DSH gives monoclinic Ba3 S1 Se3 Sr3 Te2 (Cm) a calculated band gap of 3.12 eV.
HSE06 predicts that triclinic Al2 Be1 Se1 Te3 (P1) has a calculated band gap of 2.43 eV.